Computed values

Compound  Space group  System  Method  Remark  Highest optical phonon frequency at Γ [cm⁻¹]
WO3  P4/nmm  +3% shear strain between [001] and [110]  DFT (PBEsol)  without LO-TO splitting  1034
TaPbP  P4/nmm  -  PET-MAD-S 1.6 (machine-learned potential)  without LO-TO splitting  313
Zn3SnTe4  I-42m  -  PET-OMat-S (machine-learned potential)  without LO-TO splitting  168
MgAu2SiSe4  I-42m  -  HSE06 hybrid DFT  without LO-TO splitting  404
Rh3Al5  P4mm  -  DFT (PBEsol)  without LO-TO splitting  366
TiNbMoAl  P4mm  -  HSE06 hybrid DFT  without LO-TO splitting  318
RhPt2Zn  P4/mmm  -  PET-MAD-S 1.6 (machine-learned potential)  without LO-TO splitting  217
Hg5Se4Te  R3m  uniaxially strained by +2.4% along [0001], zero transverse strain  r2SCAN meta-GGA  without LO-TO splitting  165